Compound & Case & Functional & Remark & Δ$_{r}$H(298 K) [eV] \\
\hline
reaction CoCp(CO)2(g) + 2 SiH4(g) → CoSi2(s) + CH3CCH(g) + C2H2(g) + 2 CO(g) + 7/2 H2(g) & - & ωB97M(2) with measured sublimation enthalpies and rev-vdW-DF2's formation energy of the solid & the same calculation in ωB97M-V missed its lab check & 4.15 \\
reaction Ru(tmm)(CO)3(g) + 4 H2O(g) → Ru(s) + 7 CO(g) + 7 H2(g) & tmm: trimethylenemethane & ωB97M(2) with measured sublimation enthalpies & the same calculation in ωB97M-V missed its lab check & 6.47 \\
reaction Mo(C6H6)2(g) + 8/3 SiH3Cl(g) → MoSi2(s) + 2 C6H6(g) + 2/3 SiCl4(g) + 4 H2(g) & - & ωB97M(2) with measured sublimation enthalpies and rev-vdW-DF2's formation energy of the solid & the same calculation in ωB97M-V missed its lab check & -3.18 \\
reaction Co(EtCp)2(g) + 14 H2O2(g) → Co(s) + 14 CO2(g) + 23 H2(g) & - & ωB97M-V with measured sublimation enthalpies & this method missed its lab check & -38.45 \\
reaction Pt(CH3)2(cod)(g) + 20 N2O(g) → Pt(s) + 10 CO2(g) + 9 H2(g) + 20 N2(g) & cod: 1,5-cyclooctadiene & ωB97M-V with measured sublimation enthalpies & this method missed its lab check & -59.85 \\
reaction WH2Cp2(g) + 26 O3(g) → W(s) + 10 CO2(g) + 26 O2(g) + 6 H2O(g) & - & ωB97M-V with measured sublimation enthalpies & this method missed its lab check & -106.87 \\
reaction Cu(hfac)(vtms)(g) + 3/2 (CH3)3CNH2(g) → Cu(s) + 1/2 Hhfac(g) + vtms(g) + 3/2 CH3C(CH2)CH3(g) + 3/2 HCN(g) + CO(g) + 3 HF(g) & Hhfac: hexafluoroacetylacetone (enol), hfac: hexafluoroacetylacetonate, vtms: vinyltrimethylsilane, SiC5H12 & ωB97M-V with measured sublimation enthalpies & this method missed its lab check & 2.76 \\
the reaction NiCp2(g) + 5 N2H4(g) → Ni(s) + 10 HCN(g) + 10 H2(g) & - & ωB97M(2) with measured sublimation enthalpies & the same calculation in ωB97M-V missed its lab check & 6.45 \\